compound & space group & case & method & result \\
\hline
CdSSeZn & Pmm2 & - & r²SCAN & volume 24 Å³ per atom \\
AlGa$_3$O$_6$ & Cm & P = 5 GPa & GFN1-xTB (tight binding) & volume 11 Å³ per atom \\
AgAuCu$_2$Sn$_2$ & I4mm & - & GGA-PBE & volume 19 Å³ per atom \\
L12 Rh$_3$Ta & - & - & GGA-PBE & bulk modulus 264 GPa \\